First-principles data

formula & symmetry & functional & atomic volume [Å³/atom] \\
\hline
monoclinic ScCF & C2/m, #12 & r2SCAN+rVV10 & 13 \\
Na2MgZnH6 & P21/c & DFT (r2SCAN) & 10 \\
V2WO8 & Cm & DFT (r2SCAN) & 13 \\
wurtzite GeSi & P63mc & DFT (r2SCAN) & 21 \\